Q: What does r2SCAN give for SrAlSn (#44)?
A: The D_calc is 4.48 g/cc, the E_coh is 3.38 eV per atom and the total DOS at the Fermi energy is 0.139 per eV per atom.